Simulation summary

| Compound | Symmetry | System | Functional | Remark | Conduction-band effective mass [m_e] |
|---|---|---|---|---|---|
| InGa3N4 | Pm | +2% uniaxial strain along [010], other dimensions held | DFT-PBE | - | 0.09 |
| SnSiO4 | P2_1 | [010] axis strained uniaxially by +4.5% | DFT-PBE | - | 0.61 |
| MnS | Cmc2_1 | strained +4.5% in shear between [100] and [010] | DFT-PBEsol | doubtful | 2.02 |
| Cd5ZnS5Se | P2 | +3% uniaxial strain along [001], other dimensions held | DFT-r2SCAN | - | 0.14 |